Simulation summary

Crystal; Functional; Remark; ΔE for moving the solute from its most stable bulk Mo site to the segregation site (negative = downhill) [eV]
O diffusion along the Σ5 (210)[001] symmetric tilt grain boundary in bcc Mo; r2SCAN meta-GGA; this method missed its lab check; -2.66